{"compound": "PtI2", "space_group": "Im-3m, cubic", "method": "HSE06", "calculated direct gap Eg^dir [eV]": 0.82}
{"compound": "AlO(OH)", "space_group": "Pmn2_1, orthorhombic", "method": "r2SCAN+rVV10", "enthalpy of formation [eV atom⁻¹]": -2.53, "experiment": "AlO(OH) (boehmite, Cmcm): formation enthalpy = -2.591 eV/atom (298 K)"}
{"compound": "Rb2LiFeAs2", "space_group": "P-4m2, tetragonal", "method": "r2SCAN+rVV10", "mass per unit volume [g/cm³]": 4.24, "ΔE vs. competing phases [meV per atom]": 31, "cohesive energy [eV atom⁻¹]": 2.89}
{"compound": "NiIn2", "space_group": "Fm-3m, cubic", "method": "r2SCAN", "net spin moment [Bohr magnetons per atom]": 0.00}
{"compound": "MnV3O(OH)10·H2O", "space_group": "P1", "method": "r2SCAN+U+rVV10", "mass per unit volume [g/cm³]": 3.19, "ΔE vs. competing phases [meV per atom]": 16}
{"compound": "CsPt3Tl", "space_group": "Pmmn, orthorhombic", "method": "r2SCAN", "enthalpy of formation [eV atom⁻¹]": -0.12}
{"compound": "LiInF4", "space_group": "Pbcn, orthorhombic", "method": "r2SCAN", "net spin moment [Bohr magnetons per atom]": 0.00}
{"compound": "YbNi4B", "space_group": "P6/mmm, hexagonal", "method": "r2SCAN", "maximum atomic magnetic moment μ_max [Bohr magnetons]": 0.49, "net magnetization [T]": 0.00, "abs((N_↑ − N_↓)/(N_↑ + N_↓)) at EF [%]": 0.0, "FM stabilisation energy against the most favourable competing order [meV per magnetic atom]": -12}
{"compound": "Li6NBr3", "space_group": "Fm-3m", "method": "r2SCAN", "net spin moment [Bohr magnetons per atom]": 0.00}
{"compound": "Cu4MgSe2S", "space_group": "R-3m, rhombohedral", "method": "HSEsol", "net spin moment [Bohr magnetons per atom]": 0.00}
{"compound": "(SeCl3)(SO3Cl)", "space_group": "R-3, rhombohedral", "method": "r2SCAN", "r2SCAN electronic dielectric constant": 3.28}
{"compound": "CsAsO3", "space_group": "Pbcm, orthorhombic", "method": "r2SCAN+rVV10", "enthalpy of formation [eV atom⁻¹]": -1.70}